First-principles data

r2SCAN ΔSCF on r2SCAN+rVV10 geometries run on fluorinated monoclinic HfO2(-111) with a surface F density of 18.3 × 10¹⁴ cm⁻², surface F atom (bonded to Hf; 0.5 Å below the adsorbate-free surface's top heavy atom) beside intact adsorbed H2O2, adsorbate coverage of 0.76 per nm² (remark: its lab check passed, but had no case like this; the surface is metastable, as it has a lower form; a bond of the surface opens) finished: F 1s core-level binding energy (CLBE, from the surface's pre-adsorption vacuum level, aligned to one measured peak) = 691.16 eV